Calculations on an O atom (bonded to C and Ru; O-C 1.27 Å, O-Ru 2.05 Å) of intact adsorbed Ru(acac)3 on adsorbate-free Ru (0001) facet (0.63 nm⁻² coverage) with r²SCAN ΔSCF on r²SCAN+rVV10 geometries (remark: not checked against measurements; partly dissociated, with a bond stretched by over 18%) yield an initial-state O 1s binding energy shift (vs. O bound to 2 H in gaseous H2O, work function of the adsorbate-free surface added) of 1.50 eV.
Calculations on an O atom (bonded to H and O; accepting an H bond from O, donating an H bond to O) of intact adsorbed H2O2 on hydroxylated monoclinic HfO2(001) surface (7.6 bridging OH/nm²) (0.95 nm⁻² coverage) with r²SCAN ΔSCF on r²SCAN+rVV10 geometries (remark: not checked against measurements) yield an initial-state contribution to the O 1s core-level shift relative to O bonded to H and O in gaseous H2O2 of 0.39 eV.
With r²SCAN ΔSCF on r²SCAN+rVV10 geometries, we obtain for a surface O atom (bonded to O and 5 La; 3.5 Å below the adsorbate-free surface's top heavy atom) beside reacted ClF3 (split into ClF2 (on La) and F (on La)) on hydroxylated h-La2O3(0001) with 10.0 OH nm⁻² (0.83 nm⁻² coverage) (remark: its lab check passed, but had no case like this; one of several forms of this termination; the surface is metastable, as it has a lower form; the substrate's O line converged slowly; other products may be lower) an initial-state contribution to the O 1s core-level shift relative to the substrate peak of 2.63 eV.
Calculations on an O atom (in C6H18N3O3Zr; bonded to O and C; accepting an H bond from O) of the adsorbed product of the step O-Zr(NMe2)3* + O3 → O-Zr(NMe2)2(NMeCH2-OOOH)* (earlier: Zr(NMe2)4 binds at O-H and loses NMe2 as HNMe2) on α-cristobalite SiO2(101) slab with single (Q3) silanols at a coverage of 4.9 nm⁻² (0.61 nm⁻² coverage) with r²SCAN ΔSCF on r²SCAN+rVV10 geometries (remark: its lab check passed, but had no case like this; the product may have lower forms) yield an initial-state contribution to the O 1s core-level shift relative to the substrate peak of 1.83 eV.
Calculations on an O atom (in C2H6GaO3; bonded to 2 O; accepting an H bond from O) of the adsorbed product of the step O-GaMe2* + O3 → O-GaMe(OOOMe)* (earlier: GaMe3 binds at O-H and loses Me as CH4) on hydroxylated β-Ga2O3(010), with 5.8 terminal OH and 5.8 bridging OH per nm² (coverage 0.73 per nm²) with r²SCAN ΔSCF on r²SCAN+rVV10 geometries (remark: not checked against measurements; the product may have lower forms) yield an initial-state part of the O 1s shift (relative to O bonded to 2 O in gaseous O3) of -4.74 eV.
Calculations on an O atom (in HO2Ru; bonded to Ru) of reacted RuO4 (split into HORu (with H from the slab, on C) and 3 × O (on Si)) on CH3-terminated Si(111) (one CH3 per surface Si atom) (0.87 nm⁻² coverage) with r²SCAN ΔSCF on r²SCAN+rVV10 geometries (remark: not checked against measurements; other products may be lower) yield an O 1s binding-energy shift excluding final-state relaxation, relative to O bound to Ru in gaseous RuO4 of -3.19 eV.
With r²SCAN ΔSCF on r²SCAN+rVV10 geometries, we obtain for an O atom (bonded to C, and to Zn of the surface; accepting an H bond from O) of intact adsorbed acetylacetone (enol) on bare zinc-blende ZnS(110) (0.82 nm⁻² coverage) (remark: not checked against measurements) an initial-state part of the O 1s shift (relative to O bonded to C in gaseous Hacac) of 2.03 eV.
With r²SCAN ΔSCF, we obtain for a complex of a carbon atom occupying an oxygen lattice site and a molybdenum atom occupying an indium lattice site (CO–MoIn) in bixbyite diindium trioxide [Ia-3] (charge +3, on the In site with 6 O at 2.18 Å, atom: O with 1 C at 1.34 Å and 2 In at 2.19 to 2.45 Å, 1.3 Å from the defect) (remark: such values missed their lab check) an initial-state term of ΔEB(O 1s) (defective minus perfect crystal) of 3.24 eV.